First-principles data

hexagonal BeNi2V (10-12) surface [P63/mmc, No. 194], NM calculation | PBEsol | surface energy γ 2.7 J/m^2
low-temperature phase BiMn (11-20) surface [P63/mmc, No. 194] | r2SCAN+rVV10 | work function φ 4.3 eV
monoclinic ULa2O6 [C2/m, No. 12] | r2SCAN | formation energy from the elements -3.7 eV per atom
orthorhombic CuAl2O4H [Pmn21, No. 31] | r2SCAN+D4 | incompressibility 160 GPa